compound; method; remark; log10 k_∞ (s⁻¹), upper bound, 200 °C; log10 k_∞ (s⁻¹), upper bound, 300 °C; log10 k_∞ (s⁻¹), upper bound, 400 °C
the gas-phase reaction WCl5(NMe3) → WCl5 + NMe3; a collision-limit estimate on r2SCAN-D4//PBE0-D3(BJ); "not checked against measurements; spin-orbit coupling is treated only roughly"; 8.7; 10.3; 11.5